Calculated properties

According to RPBE on r2SCAN+rVV10 geometries, a ferroelectric Pca2_1 Hf0.5Zr0.5O2(001) film sandwiched between O-terminated IrO2(100) electrodes under short-circuit conditions (8 cation planes thick, ordered alloy, rutile IrO2 strained to fit the film, abrupt single-domain model, polarization counted from cubic fluorite, with 1/2 O added for each outermost cation at its top interface, polarized toward the top interface, reached by spontaneous reversal from the opposite polarity) (remark: not checked against measurements; the reference film became distorted at an interface) has a shift of the top interface's electron barrier from the stoichiometric interface's (with the stoichiometric capacitor polarized the opposite way) of -0.83 eV.